Computed values

| crystal | symmetry | theory | electronic specific heat coefficient γ [mJ/(mol K²)] |
|---|---|---|---|
| Ca1 Mg1 | Pm-3m | PBEsol with the coupling to phonons | 5.02 |
| LuRuCdH6 | F-43m | PBEsol with the coupling to phonons | 31.59 |
| Bi1 Na1 Tl2 | P4/mmm | PBEsol with the coupling to phonons | 12.28 |
| Ge1 Rh1 Th1 | I41md | PBEsol with the coupling to phonons | 15.36 |